{"formula": "A15 IrV₃", "sg": "Pm3̄n", "case": "+1.2% biaxial strain in the (111) plane", "xc": "DFT (LDA)", "theoretical bandgap energy [eV]": 0.0, "lab value": "unstrained IrV3 (A15, Pm-3n): band gap 0 eV (a metal, no gap)"}
{"formula": "CaNa₄Sb₂", "sg": "R3̄m", "xc": "DFT-PBEsol", "theoretical bandgap energy [eV]": 0.7}
{"formula": "GaNbTiHf", "sg": "Cmm2", "xc": "LAK", "theoretical bandgap energy [eV]": 0.0}
{"formula": "SnAg₄Pd", "sg": "C2/m", "xc": "AM05", "theoretical bandgap energy [eV]": 0.0}
{"formula": "CdPtW", "sg": "P4/nmm", "xc": "HISS", "theoretical bandgap energy [eV]": 0.0}
{"formula": "ordered Ga₀.₅Al₀.₅N", "sg": "Pmmn", "case": "-1% biaxial strain in the (100) plane", "xc": "GW (G0W0 from HSE06)", "theoretical bandgap energy [eV]": 4.2}
{"formula": "ScGaN2", "sg": "Pmn21", "case": "on the lattice of ScInN2", "xc": "DFT-r2SCAN", "theoretical bandgap energy [eV]": 2.3}
{"formula": "GaIr₂ZrY", "sg": "F222", "xc": "DFT-r2SCAN", "theoretical bandgap energy [eV]": 0.0}
{"formula": "HgCdSTe", "sg": "Pmm2", "case": "+1.6% biaxial strain in the (001) plane, other dimensions held", "xc": "DFT-HSE06", "theoretical bandgap energy [eV]": 0.3}
{"formula": "Sc₂GeSe₄", "sg": "R3̄m", "xc": "HSE06+D3(BJ)", "theoretical bandgap energy [eV]": 0.0}
{"formula": "hexagonal Na₃P", "xc": "TPSSh", "theoretical bandgap energy [eV]": 1.0}
{"formula": "cubic TiS₂", "case": "-1.5% biaxial strain in the (110) plane", "xc": "DFT-PBEsol", "theoretical bandgap energy [eV]": 0.0, "lab value": "unstrained TiS2 (1T, P-3m1): band gap 0.17 eV"}